Computed values

1. Th3IrTe2 (space group C2/m, monoclinic): r2SCAN+rVV10 area-averaged γ of the equilibrium crystal shape (ECS) 1.08 J m-2, Wulff area ratio A_{hkl}/A_total for the dominant form 35 %, particle flatness (Wulff model) 1.13, elongation of the equilibrium morphology 1.01, sphericity of the equilibrium crystal shape 0.92, energy of formation for a particle 5 nanometres in size -1.018 eV per atom